DFT results

HfTiSi2O8 (Immm), neutral Si-on-Ti antisite, 48-atom cell, from the pure elements | DFT (LDA) (remark: doubtful: it includes the strain energy of another functional's geometry) | ΔEf 1.87 eV
tetragonal RbSrSb (P4/nmm, no. 129), (101)-oriented surface, t_film = 9.3 Å | vdW-DF2 | E_surf 0.40 J/m^2
orthorhombic TiV5 (Cmmm, no. 65), (100)-oriented surface, t_film = 4.3 Å | r²SCAN+D3(BJ)-ATM | D(E) averaged from about 0.2 eV below to about 0.2 eV above EF 1.086 states/eV per atom
orthorhombic BaSnBi2 (Cmcm, no. 63) | DFT-r2SCAN | V/N 35.3 A^3/atom
triclinic ordered Cs0.5Rb0.5InO (P1, no. 1) | DFT-PBEsol | V/N 25.7 A^3/atom
rhombohedral NiAgCu2 (R3m, no. 160) | DFT-PBEsol | elastic tensor component C12 127.2 GPa | elastic tensor component C13 107.2 GPa | elastic tensor component C33 266.7 GPa | elastic tensor component C44 49.19 GPa | Poisson's ratio νH in the Hill approximation 0.346 | longitudinal sound speed in the polycrystalline material 4.951 km s⁻¹
monoclinic ordered AlAs0.375Sb0.625 (Pm, no. 6), neutral vacancy on the Al sublattice (site 4 of 6), 64-atom supercell, elemental reference states | DFT-r2SCAN | ΔEf 3.27 eV
orthorhombic HfTi2SiO8 (Cmm2, no. 35), vanadium on the Ti site (site 2 of 2), substituted fraction x = 1/4 | DFT-PBEsol | net spin magnetic moment per cell 1 Bohr magnetons | max. atomic spin moment ms 0.749 Bohr magnetons
ZnInGeN3 (P21), neutral Zn-on-Ge antisite, 36-atom cell | DFT-r2SCAN | average nearest-neighbor outward relaxation at the defect site 0.114 Å | max. displacement of host atoms 0.134 Å
orthorhombic CoPd2 (Immm, no. 71), (001)-oriented surface, t_film = 16.2 Å | BEEF-vdW | D(E) averaged from about 0.2 eV below to about 0.2 eV above EF 1.135 states/eV per atom | spin polarization near the Fermi level -75.21 % | max. atomic spin moment ms 2.114 Bohr magnetons
tetragonal Y4Ag (I4/mmm, no. 139), neutral interstitial Ag, cell size N_atoms = 25 | DFT-r2SCAN | D(E) averaged from about 0.4 eV below to about 0.4 eV above EF 1.285 states/eV per atom
hexagonal Mg3Y3Cu2Ga (P-62m, no. 189), (10-10)-oriented surface, t_film = 6.4 Å | r²SCAN+D3(BJ)-ATM | WF 3.07 eV